Computed values

transition-state theory on ωB97M-V//r2SCAN+rVV10 run on amorphous SiO2 with 4.1×10¹⁴ OH/cm², reaction [C4H10O2Si]H* + HfCp(NMe2)3 → [C4H10O2Si]Hf(C5H5)(NMe2)2* + HNMe2 (HfCp(NMe2)3 = (cyclopentadienyl)tris(dimethylamido)hafnium) at a full inhibitor layer of butyltrihydroxysilane (bound by Si(nBu)(OH)3 + H* → SiC4H11O2* + H2O; 2.8 per nm²), 1.45 nm² cell, gas at 10 Pa (remark: not checked against measurements; from a constrained structure, not a true saddle; one patch of a glass that a learned potential made; the slab has a lower form; the true top may be higher; with estimated vibrations) finished: lg(r_net / s⁻¹) per site, competing pathways excluded, T = 150 °C = 0.0, lg(r_net / s⁻¹) per site, competing pathways excluded, T = 250 °C = -0.9, lg(r_net / s⁻¹) per site, competing pathways excluded, T = 350 °C = -1.6
transition-state theory on optB88-vdW//r2SCAN+rVV10 run on bare W(110) slab, reaction SiH2(NEt2)2 → SiH(NEt2)2* + H* (SiH2(NEt2)2 = bis(diethylamino)silane) at a full inhibitor layer of (dimethylamino)trimethylsilane (bound by SiMe3(NMe2) → SiC5H14N* + ½ H2; 2.0 per nm²), 1.48 nm² cell, gas at 10 Pa (remark: not checked against measurements; from a constrained structure, not a true saddle; the inhibitors move aside, over an unknown barrier; the top may be a constrained point on the way into the layer; with estimated vibrations) finished: lg(r_net / s⁻¹) per site, competing pathways excluded, T = 150 °C = -1.3, lg(r_net / s⁻¹) per site, competing pathways excluded, T = 250 °C = -1.6, lg(r_net / s⁻¹) per site, competing pathways excluded, T = 350 °C = -1.8
transition-state theory on HSE06-D3(BJ)//r2SCAN+rVV10 run on amorphous Al2O3 with 7.2×10¹⁴ OH/cm², reaction O-H* + Mo(MeCp)(CO)2(NO) → O-Mo(CO)2(NO)* + MeCpH (Mo(MeCp)(CO)2(NO) = dicarbonyl(methylcyclopentadienyl)(nitrosyl)molybdenum) at a full inhibitor layer of aniline (bound by aniline + OH* → C6H6N* + H2O; 4.5 per nm²), less one molecule per cell,, 1.11 nm² cell, gas at 10 Pa (remark: not checked against measurements; from a constrained structure, not a true saddle; one patch of a glass that a learned potential made; the final products' energy is unknown; the slab has a lower form; with estimated vibrations) finished: lg(r_net / s⁻¹) per site, competing pathways excluded, T = 150 °C = -53.3, lg(r_net / s⁻¹) per site, competing pathways excluded, T = 250 °C = -43.5, lg(r_net / s⁻¹) per site, competing pathways excluded, T = 350 °C = -36.9
transition-state theory on rev-vdW-DF2//r2SCAN+rVV10 run on bare Ru(0001) slab, reaction [C6H5N]H* + HfCp(NMe2)3 → [C6H5N]Hf(C5H5)(NMe2)2* + HNMe2 (HfCp(NMe2)3 = (cyclopentadienyl)tris(dimethylamido)hafnium) at a full inhibitor layer of aniline (bound by aniline → C6H6N* + ½ H2; 1.9 per nm²), 1.57 nm² cell, gas at 10 Pa (remark: not checked against measurements; with estimated vibrations) finished: lg(r_net / s⁻¹) per site, competing pathways excluded, T = 150 °C = -3.8, lg(r_net / s⁻¹) per site, competing pathways excluded, T = 250 °C = -4.4, lg(r_net / s⁻¹) per site, competing pathways excluded, T = 350 °C = -4.8
transition-state theory on r2SCAN+rVV10 run on NH2/NH-terminated amorphous Si3N4 (4.3 NH2/nm², 4.3 NH/nm²), reaction N-H* + Ru(EtCp)2 → N-Ru(EtCp)* + EtCpH (Ru(EtCp)2 = bis(ethylcyclopentadienyl)ruthenium) at a full inhibitor layer of benzotriazole (bound by benzotriazole + NH2* → C6H4N3* + NH3; 3.4 per nm²), 1.16 nm² cell, gas at 10 Pa (remark: not checked against measurements; a structure isn't fully relaxed; from a constrained structure, not a true saddle; its edge-sharing tetrahedra may be unusually reactive; one patch of a glass that a learned potential made; the final products' energy is unknown; the slab has a lower form; with estimated vibrations) finished: lg(r_net / s⁻¹) per site, competing pathways excluded, T = 150 °C = -70.1, lg(r_net / s⁻¹) per site, competing pathways excluded, T = 250 °C = -56.9, lg(r_net / s⁻¹) per site, competing pathways excluded, T = 350 °C = -48.0
transition-state theory on r2SCAN+rVV10 run on O-terminated TiN(111) with 1 ML O on the sites of the next N layer and H on 1/3 of the O atoms, reaction O-H* + Ru(tmm)(CO)3 → O-Ru(CO)3(tmm·H)* (Ru(tmm)(CO)3 = tricarbonyl(trimethylenemethane)ruthenium) at a full inhibitor layer of trimethoxy(propyl)silane (bound by Si(nPr)(OMe)3 + H* → SiC5H13O2* + CH4O; 1.8 per nm²), less one molecule per cell,, 1.62 nm² cell, gas at 10 Pa (remark: not checked against measurements; from a constrained structure, not a true saddle; the product can fall back, so it assumes a further step that takes 1 s; with estimated vibrations) finished: lg(r_net / s⁻¹) per site, competing pathways excluded, T = 150 °C = -6.4, lg(r_net / s⁻¹) per site, competing pathways excluded, T = 250 °C = -7.8, lg(r_net / s⁻¹) per site, competing pathways excluded, T = 350 °C = -8.8
transition-state theory on ωB97M-V//r2SCAN+rVV10 run on amorphous Ta2O5 with 4.7 OH per nm², reaction O-[C3H9Si]* + Ru(EtCp)2 → O-Ru(EtCp)* + [C3H9Si]EtCp (Ru(EtCp)2 = bis(ethylcyclopentadienyl)ruthenium) at a full inhibitor layer of (dimethylamino)trimethylsilane (bound by SiMe3(NMe2) + H* → SiC3H9* + C2H7N; 3.9 per nm²), less one molecule per cell,, 1.27 nm² cell, gas at 10 Pa (remark: not checked against measurements; a higher saddle may lie on the way; crowded by its periodic images; from a constrained structure, not a true saddle; one patch of a glass that a learned potential made; the slab has a lower form; with estimated vibrations) finished: lg(r_net / s⁻¹) per site, competing pathways excluded, T = 150 °C = -33.4, lg(r_net / s⁻¹) per site, competing pathways excluded, T = 250 °C = -26.4, lg(r_net / s⁻¹) per site, competing pathways excluded, T = 350 °C = -21.8